Crystal, System, Theory, Remark, Log10 of the rate constant of desorption of the gaseous product in s⁻¹ (250 °C)
chlorinated (-111) face of monoclinic-phase HfO2 with 2.3 singly coordinated and 6.9 bridging Cl ligands per nm², "reaction Cl* + aniline → NHPh* + HCl, 10 Pa gas pressure, 1.31 nm² cell", transition-state theory on HSE06-D3(BJ)//r2SCAN+rVV10, not checked against measurements; includes the strain of a crowded layer, 12.9